Interstitial Ru in h-BN in P63/mmc was studied in DD-RSH-CAM (remark: a lower state may be missing; this method missed its lab check), where its highest thermodynamically stable charge state equals 2 e and its lowest stable net charge equals -2 e. The point defect Mgᵢ in rutile titanium dioxide was studied in HSE06 (remark: a lower state may be missing; a further charge may be stable; this method missed its lab check), where its highest thermodynamically stable charge state equals 2 e and its lowest stable net charge equals 0.00 e. Within HSE06, the point defect Hf(Ba) in tetragonal perovskite barium titanate (remark: the perfect host is probably unstable at 0 K; a further charge may be stable) is found to have a highest thermodynamically stable charge state of 2 e and a lowest stable net charge of 0.00 e. The point defect I(Te) in alpha-germanium telluride in R3m was studied in HSE06 (remark: a further charge may be stable; this method missed its lab check), where its highest thermodynamically stable charge state equals 1 e and its lowest stable net charge equals 0.00 e. The point defect In(Zn) in zinc-blende ZnTe was studied in HSE06 (remark: this method missed its lab check), where its highest thermodynamically stable charge state equals 1 e and its lowest stable net charge equals -1 e. The point defect Co(Mg) in magnesium aluminate spinel was studied in HSE06 (remark: a charge may not be stable; a further charge may be stable; this method missed its lab check), where its highest thermodynamically stable charge state equals 2 e. Within DD-RSH-CAM, the point defect Siᵢ in YAG (YAG) (remark: a further charge may be stable; a lower state may be missing; this method missed its lab check) is found to have a highest thermodynamically stable charge state of 4 e and a lowest stable net charge of 0.00 e. The point defect Ba(C) in 3C-silicon carbide in F4̄3m was studied in HSE06 (remark: a further charge may be stable), where its highest thermodynamically stable charge state equals 4 e and its lowest stable net charge equals 0.00 e. The point defect Bᵢ in α-tin monoxide was studied in HSE06 (remark: a lower state may be missing; this method missed its lab check), where its highest thermodynamically stable charge state equals 1 e and its lowest stable net charge equals 0.00 e. The point defect Fᵢ in diamond (carbon) was studied in r²SCAN with HSE06 band edges (remark: a lower state may be missing), where its highest thermodynamically stable charge state equals 1 e and its lowest stable net charge equals -1 e. The point defect Na(Zn) in wurtzite zinc oxide in P6₃mc was studied in HSE06 (remark: a lower state may be missing; a further charge may be stable; not checked against measurements), where its highest thermodynamically stable charge state equals 0.00 e and its lowest stable net charge equals -1 e. The point defect Pdᵢ in polar orthorhombic hafnium oxide in Pca2₁ was studied in HSE06 (remark: a further charge may be stable; a lower state may be missing; this method missed its lab check), where its highest thermodynamically stable charge state equals 4 e and its lowest stable net charge equals -4 e. Ga_Te defect in a free-standing GaTe monolayer was studied in HSE06, where its q_max (stable charge states) equals 1 e and its lower end of the range of stable charges equals -1 e. Within HSE06, the point defect Ta(Mo) in molybdenite (molybdenum disulfide) in P6₃/mmc (remark: this method missed its lab check) is found to have a highest thermodynamically stable charge state of 0.00 e and a lowest stable net charge of -1 e. The point defect Pt(Zr) in t-zirconia was studied in r²SCAN with HSE06 band edges (remark: a further charge may be stable; the carriers may be the host's own; a charge may not be stable), where its highest thermodynamically stable charge state equals 6 e. The point defect Cl(O) in A-lanthanum oxide (at the 1a Wyckoff position with 6 La + 6 O neighbours, average distance 2.94 Å) was studied in HSE06 (remark: a lower state may be missing; a further charge may be stable; this method missed its lab check), where its highest thermodynamically stable charge state equals 1 e.